First-principles data

crystal	symmetry	system	functional	remark	energy of formation [eV/atom]	measured
HT-clinoenstatite magnesium metasilicate	-	-	WC	doubtful: it includes the strain energy of another functional's geometry	-2.85	MgSiO3 (enstatite, Pbca): formation enthalpy = -1547.8 kJ/mol (298 K)
Pd6AlBBi	P-6	-	SevenNet-l3i5 (machine-learned potential)	-	-0.41	-
Ca4CI4	I4/mmm	-	PET-MAD-S 1.6 (machine-learned potential)	-	-1.21	-
Pb3SSe2	P-3m1	-	SCAN	doubtful: it includes the strain energy of another functional's geometry	-0.57	-
Sr3BPO3	P63/mmc	-	DFT-PBE	-	-2.32	-
Ba4ZnCdSn2	R-3m	-	DFT-PBE	-	-0.51	-
RhIn3	P42/mnm	-	DFT (LDA)	-	-0.33	-
cobalt monogermanide (CoGe)	P63/mmc	-	DFT (LDA)	-	0.28	-
La3Sb5O12	I-43m	-	DFT-PBEsol	-	-2.23	-
CaHfPd4P4	C2/m	-	DFT (r2SCAN)	-	-0.78	-
WMo7N8	P3m1	-	DFT-PBEsol	-	-0.58	-
Al4PAsSb2	P1	-	DFT-PBE	-	-0.31	-
Co2NI	P3m1	-	DFT (r2SCAN)	doubtful: it includes the strain energy of another functional's geometry	0.40	-
C15 TaV2	-	-	PET-OMAD-S (machine-learned potential)	-	-0.09	-
TiTaSi4	P21/m	P21/m order with 67% unlike pairs	vdW-DF-C09	doubtful: it includes the strain energy of another functional's geometry	-0.49	-
Pt2AgNiSi4	Pm	-	DFT-PBEsol	doubtful: it includes the strain energy of another functional's geometry	-0.42	-
Li3BaGaTe4	P-43m	-	PET-OMAD-S (machine-learned potential)	-	-0.68	-
Sc2Ru3Ni3C2	P-4m2	-	PET-OMat-S (machine-learned potential)	-	-0.31	-
KLaNbRuO6	F-43m	-	MACE-MPA-0 (machine-learned potential)	-	-2.38	-
SrCaRu2O6	I-42m	-	LAK	doubtful: it includes the strain energy of another functional's geometry	-2.13	-
Mn7Zn5B3	Pmma	-	DFT-PBE	-	-0.07	-
Pt2Si3C3Sn2	R3m	-	DFT (LDA)	doubtful: it includes the strain energy of another functional's geometry	0.14	-
Ge2VSbSe5	P3m1	-	PET-OMat-S (machine-learned potential)	doubtful: it includes the strain energy of another functional's geometry	-0.29	-
Pt2Pd2GeSi3	Pm	-	DFT-PBEsol	-	-0.65	-